First-principles data

The initial uptake of bis(N,N'-diisopropylacetamidinato)manganese with no inhibitor on pristine Cu(111) compared to a-SiO₂ with a surface OH density of 4.1 per nm² (precursor supplied at 10 Pa) was studied in transition-state theory on r2SCAN+rVV10 (no better than guessing on published processes) (remark: this method missed its lab check on sticking probabilities; first steps on ideal surfaces, not a film's selectivity; one patch of a glass that a learned potential made; the slab has a lower form; this approach missed its lab check on selectivity; uptake on Cu(111) may be too high; uptake on SiO2 may be too high), where its log10 of the Cu(111)/SiO₂ uptake rate ratio at 150 °C equals 0.0, its log10 of the Cu(111)/SiO₂ uptake rate ratio at 250 °C equals 0.0 and its log10 of the Cu(111)/SiO₂ uptake rate ratio at 350 °C equals 0.0.